Calculated properties

[BLYP] CdLiCsO2 in #12: average volume per atom = 19.2 Å³ per atom
[r2SCAN] InAlScYN4 in #8, substitutional C impurity at the N site (CN) (next to 2 Al, 1 In, 1 Sc and 2 Y), 1-in-16 replacement: substitution energy = 3.65 eV
[r2SCAN] Al2AuZr in #123, substitutional Pt impurity at the Au site (PtAu), 1-in-8 replacement: substitution energy = -0.98 eV
[HSE12] GaZnNi2Sc4 in #166: electronic density of states near the Fermi level (within about 0.4 eV) = 0.477 states/eV per atom
[revTPSS] SnAu3Rb in #160: electronic density of states near the Fermi level (within about 0.4 eV) = 0.201 states/eV per atom
[optB88-vdW] Cd2GeAs4 in #62, substitutional Mn impurity at the Cd site (MnCd), 1-in-8 replacement (remark: doubtful: it includes the strain energy of another functional's geometry): substitution energy = 0.63 eV
[PBEsol] SrBa2PbTe4 in P2/m: hole effective mass (harmonic mean over directions) = 0.525 m_0
[HSE06] HgAg2SiSe2Te2 in #5: computed band gap E_g = 1.26 eV
[HSE06] Zr4PdAu in P4/mmm, (110) surface, 4.7 Å film (remark: doubtful: it includes the strain energy of another functional's geometry): surface energy γ = 1.79 J/m^2
[MS-PBEl] ordered Cd0.2Hg0.8Te in #82, substitutional Sb impurity at the Te site (SbTe) (next to 4 Hg), 1-in-15 replacement (remark: doubtful): total magnetization of the cell = 0.429 μ_B, largest on-site spin moment = 0.036 μ_B
[DD-r2SCANH] HfZr2TiO8 in C2/m: computed max. energy gap near E_F = 4.725 eV, computed energy separation between the highest filled and lowest empty states = 4.725 eV
[mBEEF] ZnCuIrSr in #160, (11-20) slab, slab thickness = 8.6 Å: work function φ = 3.62 eV
[HSE06] ilmenite-type zinc metatitanate, substitutional vanadium impurity at the Zn site, 7.14% V doping: computed max. energy gap near E_F = 2.839 eV, computed energy separation between the highest filled and lowest empty states = 1.848 eV, total magnetization of the cell = 3 μ_B, largest on-site spin moment = 2.313 μ_B [measured: undoped ZnTiO3 (R-3): band gap = 3.1 eV]
[HSE12s] CaLaPt4In2 in P-6m2, Fe substituting for Pt (next to 3 Ca, 3 In, 1 La and 4 Pt), 1 in 16: electronic density of states near the Fermi level (within about 0.4 eV) = 0.384 states/eV per atom, spin polarisation near the Fermi level = -3.23 %, largest on-site spin moment = 3.743 μ_B
[SCAN+rVV10] Sr2Au2PAs in P-6m2, neutral P-on-As antisite, 24-atom cell, from the pure elements: formation enthalpy = 0.01 eV
[r2SCAN+SOC] InGeGaTe3 in #42: average volume per atom = 28.2 Å³ per atom